DFT results

Stillinger-Weber (force field) predicts that Cd3HgS4 [Pm] has an energy relative to the composition-weighted average of CdS and HgS in their R3m forms of 0.041 meV atom⁻¹.